Simulation summary

Task: estimate the HSE06 hybrid DFT result for a (110) film of Ir2CoGe4 (film thickness ~10 Å, plane indexed on the ordered lattice, Si replacing the outermost Ge atoms).
Answer: density of electronic states g(E) within roughly 0.2 eV on either side of the Fermi level 0.382 states/eV per atom

Q: What does DFT (PBEsol) give for the (11-20) surface of IrCo4Pt (space group P-3m1) (7.8 Å film)?
A: The density of electronic states g(E) within roughly 0.2 eV on either side of the Fermi level is 1.194 states/eV per atom, the spin polarization around the Fermi energy is -41.05 % and the maximum site-projected spin moment is 1.984 μ_B.

Q: What does DFT (PBEsol) give for a (010)-oriented surface of WIrCo2 (space group Cmcm) (8.9 Å thick film)?
A: The density of electronic states g(E) within roughly 0.2 eV on either side of the Fermi level is 1.157 states/eV per atom, the spin polarization around the Fermi energy is -2.01 % and the maximum site-projected spin moment is 0.427 μ_B.

Q: What does rVV10 give for a sheet of SnMoSe4 (space group Cm) (4 layers)?
A: The density of electronic states g(E) within roughly 0.2 eV on either side of the Fermi level is 0.481 states/eV per atom.

Q: What does rMS-RPBEl give for lithium hexachloroiridate(IV) (space group R-3)?
A: The density of electronic states g(E) within roughly 0.2 eV on either side of the Fermi level is 0.635 states/eV per atom, the spin polarization around the Fermi energy is -75.54 % and the maximum site-projected spin moment is 0.599 μ_B.

Task: estimate the HSE06 hybrid DFT result for a (100)-oriented surface of MoNi8 (space group I4/mmm) (11.2 Å thick film) (remark: doubtful: the cells may be in different spin or electronic states, so their differences needn't come from the stated change).
Answer: density of electronic states g(E) within roughly 0.2 eV on either side of the Fermi level 0.626 states/eV per atom

Q: What does r2SCAN meta-GGA give for a (001) film of Sc2GaSn3 (film thickness ~8 Å, plane indexed on the ordered lattice, Ge replacing the outermost Sn atoms) (remark: doubtful)?
A: The density of electronic states g(E) within roughly 0.2 eV on either side of the Fermi level is 0.840 states/eV per atom.

Task: estimate the r2SCAN meta-GGA result for a (100)-oriented surface of BaMg2Si2 (space group I4/mmm) (6.9 Å thick film).
Answer: density of electronic states g(E) within roughly 0.2 eV on either side of the Fermi level 0.480 states/eV per atom